Compound & Symmetry & System & Functional & Remark & Result \\
\hline
Al$_5$Co$_6$Ge & Cmmm, No. 65 & - & r²SCAN & - & cell parameter a 4.008 Å; cell length b 12.03 Å; unit cell dimension c 5.670 Å \\
W$_{14}$TiHf & Cmmm, No. 65 & neutral vacancy on the W sublattice (V$_{\mathrm{W}}$) (site 2 of 6), 32-atom cell & GGA-PBEsol & - & mean density of states in a window of roughly ±0.4 eV centred on E$_F$ 0.609 states/eV per atom \\
Mo$_5$W$_7$ & C2/m, No. 12 & - & r²SCAN & - & mean density of states in a window of roughly ±0.4 eV centred on E$_F$ 0.495 states/eV per atom \\
Zr$_2$Y$_2$O$_7$(010) slab & C2/m, No. 12 & 14.1 Å film & r2SCAN+D3(BJ)-ATM & - & surface energy γ 1.4 J/m^2 \\
AlCa$_2$Sr & P4/mmm, No. 123 & - & GGA-PBEsol & - & bulk modulus B 22 GPa \\
RuHf$_2$Si$_2$(100) slab & P4/mbm, No. 127 & 9.4 Å film & HSE12s & doubtful: it includes the strain energy of another functional's geometry & surface energy γ 2.6 J/m^2 \\
BiMnO$_4$ & - & (110)-oriented film, about 8 Å thick (on the ordered crystal's own axes), with S for the outermost O & GGA-PBEsol & - & work function φ 5.3 eV \\
GaNi$_3$Ca$_2$Ge$_4$ & P-4m2, No. 115 & - & r²SCAN & - & mean density of states in a window of roughly ±0.4 eV centred on E$_F$ 0.428 states/eV per atom \\
CaSc4Zn5 & P4/mmm & - & HSE06 & - & calculated electronic band gap 0.0 eV \\
Ga$_9$Ag$_3$Sr & P-1, No. 2 & neutral vacancy on the Ga sublattice (V$_{\mathrm{Ga}}$) (10-fold site), 26-atom cell, from the pure elements & HSE06 & doubtful: it includes the strain energy of another functional's geometry & defect formation energy -0.4 eV \\
AlGa$_4$P$_3$As$_2$ & Cm, No. 8 & neutral Al antisite on the As site (Al$_{\mathrm{As}}$) (next to 2 Al and 2 Ga), 30-atom cell & r²SCAN & - & average nearest-neighbor outward relaxation at the defect site 0.060 Å; maximum atomic displacement in the host lattice 0.145 Å \\
Bi$_2$PtSr$_6$(10-10) slab & P-62m, No. 189 & 15.2 Å film & GGA-PBEsol & - & surface energy γ 0.5 J/m^2 \\
BiLa$_2$O$_2$ & I4/mmm, No. 139 & Se incorporated on the O sublattice (Se$_{\mathrm{O}}$), 1 in 10 & SevenNet-0 (machine-learned potential) & - & substitution energy 4.8 eV \\
GaPd$_4$La$_2$As$_3$ & C222, No. 21 & Au incorporated on the Pd sublattice (Au$_{\mathrm{Pd}}$) (site 3 of 3), 1 in 12 & optB88-vdW & doubtful: it includes the strain energy of another functional's geometry & substitution energy 0.7 eV \\
Ag$_3$KCl$_6$ & Cmmm, No. 65 & - & r²SCAN & - & heat of formation -0.9 eV per atom \\
MnBr$_2$ & P6$_3$mc, No. 186 & two-dimensional structure, 1 layer & LDA & - & conduction band minimum below the vacuum level 4.9 eV \\
SrCa2Au & P4mm & - & HSE12s+SOC & - & mean density of states in a window of roughly ±0.2 eV centred on E$_F$ 0.740 states/eV per atom; average Fermi velocity 4.208 10⁵ m/s \\
Ag3CuIn3 & P63/mmc & (0001) surface, 11.2 Å film & HSE06 & - & work function φ 4.2 eV \\
Mo$_2$CaGe$_2$C & P4/mmm, No. 123 & N incorporated on the C sublattice (N$_{\mathrm{C}}$), 1 in 4 & BEEF-vdW & doubtful: it includes the strain energy of another functional's geometry & substitution energy -0.9 eV \\
Ge$_3$Si$_2$C(100) slab & I-4m2, No. 119 & 7.4 Å film, hydrogen-capped & MACE-MPA-0 (machine-learned potential) & - & surface formation energy with respect to the bulk and H$_2$ molecules -0.234 J/m^2 \\
Sn$_3$Pd$_2$ & P6$_3$/mmc, No. 194 & - & r²SCAN & - & cell parameter a 4.352 Å; unit cell dimension c 13.11 Å \\
In$_5$P$_4$Sb & Cm, No. 8 & - & r²SCAN & - & volume per atom 27 A^3/atom \\
AlFe$_2$CrC & P4/mmm, No. 123 & Os incorporated on the Fe sublattice (Os$_{\mathrm{Fe}}$), 1 in 12 & SOGGA & - & mean density of states in a window of roughly ±0.4 eV centred on E$_F$ 0.908 states/eV per atom; spin polarization P close to the Fermi level -17.93 %; total spin moment m$_s$ of the cell 20.07 Bohr magnetons; largest local spin magnetic moment μ$_{spin}$ 1.469 Bohr magnetons \\
NbAu2 & P6/mmm & In substituting for Au, 1 in 18 & r2SCAN+SOC & - & mean density of states in a window of roughly ±0.4 eV centred on E$_F$ 0.512 states/eV per atom \\